{"compound": "CaSnTi2O6", "space_group": "P4mm", "method": "GGA-PBEsol", "remark": "without LO-TO splitting", "top optical phonon [cm-1]": 863}
{"compound": "Al5Rh4Nb", "space_group": "P4/mmm, tetragonal", "method": "PET-OMAD-S (machine-learned potential)", "remark": "without LO-TO splitting", "top optical phonon [cm-1]": 386}
{"compound": "Fe7Ni", "space_group": "P2/m", "method": "EAM (force field)", "remark": "without LO-TO splitting", "top optical phonon [cm-1]": 316}
{"compound": "IrTeBr", "space_group": "P3m1, trigonal", "method": "vdW-DF", "remark": "without LO-TO splitting", "top optical phonon [cm-1]": 205}
{"compound": "CsRbAgBi", "space_group": "Amm2", "method": "PET-MAD-S 1.6 (machine-learned potential)", "remark": "without LO-TO splitting", "top optical phonon [cm-1]": 163}
{"compound": "Fe2NpSi2", "space_group": "I4/mmm, tetragonal", "system": "+3% (001) biaxial strain", "method": "MACE-MPA-0 (machine-learned potential)", "remark": "without LO-TO splitting", "top optical phonon [cm-1]": 349}
{"compound": "VTiCr2N4", "space_group": "Cm, monoclinic", "method": "PET-OMat-S (machine-learned potential)", "remark": "without LO-TO splitting", "top optical phonon [cm-1]": 614}
{"compound": "Ti4C3As", "space_group": "R-3m, rhombohedral", "method": "PET-OMAD-S (machine-learned potential)", "remark": "without LO-TO splitting", "top optical phonon [cm-1]": 663}